Relaxed structures from a DFT study of a single Mo adatom on two layers of pseudomorphic W on Ru(0001)

They can include metastable forms and reference structures, such as a clean host or a free molecule. Learned potentials proposed many of the starting structures, and made any amorphous part.

A clean slab (Ru48W32), relaxed in r2SCAN+rVV10 with the first 32 atoms held:
80
Lattice="10.7864 0 0 5.3932 9.3413 0 0 0 24" pbc="T T F"
Ru 0 0 2
Ru 2.697 0 2
Ru 5.393 0 2
Ru 8.09 0 2
Ru 1.348 2.335 2
Ru 4.045 2.335 2
Ru 6.742 2.335 2
Ru 9.438 2.335 2
Ru 2.697 4.671 2
Ru 5.393 4.671 2
Ru 8.09 4.671 2
Ru 10.787 4.671 2
Ru 4.045 7.006 2
Ru 6.742 7.006 2
Ru 9.438 7.006 2
Ru 12.135 7.006 2
Ru 2.697 1.557 4.127
Ru 5.393 1.557 4.127
Ru 8.09 1.557 4.127
Ru 10.787 1.557 4.127
Ru 4.045 3.892 4.127
Ru 6.742 3.892 4.127
Ru 9.438 3.892 4.127
Ru 12.135 3.892 4.127
Ru 5.393 6.228 4.127
Ru 8.09 6.228 4.127
Ru 10.787 6.228 4.127
Ru 13.483 6.228 4.127
Ru 6.742 8.563 4.127
Ru 9.438 8.563 4.127
Ru 12.135 8.563 4.127
Ru 14.831 8.563 4.127
Ru 2.694 0.01 6.246
Ru 5.377 0 6.25
Ru 10.778 0.014 6.25
Ru 4.043 2.345 6.246
Ru 6.725 2.336 6.25
Ru 9.428 2.333 6.246
Ru 12.126 2.349 6.25
Ru 5.391 4.681 6.246
Ru 8.074 4.671 6.25
Ru 10.777 4.668 6.246
Ru 13.475 4.685 6.25
Ru 6.739 7.016 6.246
Ru 9.422 7.006 6.25
Ru 12.125 7.003 6.246
Ru 14.823 7.02 6.25
Ru 13.473 9.339 6.246
W 5.375 1.534 8.522
W 8.036 1.474 8.503
W 2.741 1.645 8.503
W 10.797 1.584 8.522
W 9.384 3.81 8.503
W 6.724 3.87 8.522
W 12.145 3.919 8.522
W 4.089 3.981 8.503
W 10.732 6.145 8.503
W 8.072 6.205 8.522
W 5.438 6.316 8.503
W 13.494 6.254 8.522
W 9.42 8.54 8.522
W 12.08 8.48 8.503
W 14.842 8.59 8.522
W 6.786 8.651 8.503
W 3.112 0.119 10.911
W 9.543 1.916 10.911
W 1.608 2.182 10.939
W 7.004 2.188 10.939
W 4.46 2.454 10.911
W 10.891 4.252 10.911
W 2.956 4.517 10.939
W 8.352 4.523 10.939
W 5.809 4.789 10.911
W 12.24 6.587 10.911
W 4.304 6.853 10.939
W 9.701 6.858 10.939
W 7.157 7.125 10.911
W 13.588 8.922 10.911
W 5.652 9.188 10.939
W 11.049 9.194 10.939

A clean slab (Ru48W32), relaxed in PBEsol with the first 32 atoms held:
80
Lattice="10.7644 0 0 5.3822 9.3222 0 0 0 23.951" pbc="T T F"
Ru 0 0 1.996
Ru 2.691 0 1.996
Ru 5.382 0 1.996
Ru 8.073 0 1.996
Ru 1.346 2.331 1.996
Ru 4.037 2.331 1.996
Ru 6.728 2.331 1.996
Ru 9.419 2.331 1.996
Ru 2.691 4.661 1.996
Ru 5.382 4.661 1.996
Ru 8.073 4.661 1.996
Ru 10.764 4.661 1.996
Ru 4.037 6.992 1.996
Ru 6.728 6.992 1.996
Ru 9.419 6.992 1.996
Ru 12.11 6.992 1.996
Ru 2.691 1.554 4.118
Ru 5.382 1.554 4.118
Ru 8.073 1.554 4.118
Ru 10.764 1.554 4.118
Ru 4.037 3.884 4.118
Ru 6.728 3.884 4.118
Ru 9.419 3.884 4.118
Ru 12.11 3.884 4.118
Ru 5.382 6.215 4.118
Ru 8.073 6.215 4.118
Ru 10.764 6.215 4.118
Ru 13.456 6.215 4.118
Ru 6.728 8.546 4.118
Ru 9.419 8.546 4.118
Ru 12.11 8.546 4.118
Ru 14.801 8.546 4.118
Ru 2.689 0.007 6.237
Ru 5.37 0.001 6.239
Ru 8.066 -0.001 6.237
Ru 10.758 0.01 6.239
Ru 4.034 2.337 6.237
Ru 6.716 2.331 6.239
Ru 9.412 2.33 6.237
Ru 12.104 2.341 6.239
Ru 5.38 4.668 6.237
Ru 8.061 4.662 6.239
Ru 10.757 4.66 6.237
Ru 13.449 4.671 6.239
Ru 6.725 6.998 6.237
Ru 9.407 6.992 6.239
Ru 12.103 6.991 6.237
Ru 14.795 7.002 6.239
W 5.374 1.543 8.497
W 8.041 1.505 8.483
W 2.717 1.606 8.483
W 10.77 1.567 8.497
W 9.386 3.836 8.483
W 4.062 3.937 8.483
W 6.719 3.874 8.497
W 12.115 3.897 8.497
W 8.065 6.204 8.497
W 10.732 6.166 8.483
W 13.461 6.228 8.497
W 5.408 6.267 8.483
W 9.41 8.535 8.497
W 12.078 8.497 8.483
W 6.754 8.598 8.483
W 14.806 8.558 8.497
W 3.025 0.125 10.897
W 9.477 1.979 10.897
W 1.545 2.221 10.92
W 6.922 2.213 10.92
W 4.37 2.456 10.897
W 10.823 4.31 10.897
W 8.268 4.543 10.92
W 2.891 4.552 10.92
W 5.716 4.786 10.897
W 12.169 6.64 10.897
W 4.236 6.882 10.92
W 9.613 6.874 10.92
W 7.061 7.117 10.897
W 13.514 8.971 10.897
W 5.582 9.213 10.92
W 10.959 9.204 10.92

A clean slab (Ru48W32), relaxed in RPBE with the first 32 atoms held:
80
Lattice="10.9376 0 0 5.4688 9.4723 0 0 0 24.3365" pbc="T T F"
Ru 0 0 2.028
Ru 2.735 0 2.028
Ru 5.469 0 2.028
Ru 8.203 0 2.028
Ru 1.367 2.368 2.028
Ru 4.102 2.368 2.028
Ru 6.836 2.368 2.028
Ru 9.57 2.368 2.028
Ru 2.735 4.736 2.028
Ru 5.469 4.736 2.028
Ru 8.203 4.736 2.028
Ru 10.938 4.736 2.028
Ru 4.102 7.104 2.028
Ru 6.836 7.104 2.028
Ru 9.57 7.104 2.028
Ru 12.305 7.104 2.028
Ru 2.735 1.579 4.184
Ru 5.469 1.579 4.184
Ru 8.203 1.579 4.184
Ru 10.938 1.579 4.184
Ru 4.102 3.947 4.184
Ru 6.836 3.947 4.184
Ru 9.57 3.947 4.184
Ru 12.305 3.947 4.184
Ru 5.469 6.315 4.184
Ru 8.203 6.315 4.184
Ru 10.938 6.315 4.184
Ru 13.672 6.315 4.184
Ru 6.836 8.683 4.184
Ru 9.57 8.683 4.184
Ru 12.305 8.683 4.184
Ru 15.039 8.683 4.184
Ru 2.731 0.008 6.338
Ru 5.454 0 6.341
Ru 10.93 0.013 6.341
Ru 4.098 2.377 6.338
Ru 6.822 2.368 6.341
Ru 9.562 2.367 6.338
Ru 12.297 2.381 6.341
Ru 5.466 4.745 6.338
Ru 8.189 4.736 6.341
Ru 10.929 4.735 6.338
Ru 13.665 4.749 6.341
Ru 6.833 7.113 6.338
Ru 9.556 7.104 6.341
Ru 12.296 7.103 6.338
Ru 15.032 7.117 6.341
Ru 13.663 9.471 6.338
W 8.163 1.52 8.612
W 2.765 1.643 8.612
W 5.457 1.566 8.627
W 10.943 1.596 8.627
W 6.824 3.933 8.627
W 9.53 3.888 8.612
W 4.132 4.011 8.612
W 12.31 3.964 8.627
W 8.191 6.302 8.627
W 10.898 6.256 8.612
W 13.678 6.332 8.627
W 5.5 6.379 8.612
W 12.265 8.624 8.612
W 6.867 8.747 8.612
W 9.558 8.67 8.627
W 15.045 8.7 8.627
W 3.113 0.111 11.046
W 9.663 1.985 11.046
W 4.48 2.479 11.046
W 11.031 4.353 11.046
W 5.847 4.847 11.046
W 12.398 6.721 11.046
W 7.214 7.215 11.046
W 13.765 9.089 11.046
W 1.605 2.233 11.072
W 7.072 2.23 11.072
W 2.972 4.601 11.072
W 8.439 4.598 11.072
W 4.339 6.969 11.072
W 9.806 6.966 11.072
W 5.707 9.337 11.072
W 11.174 9.334 11.072
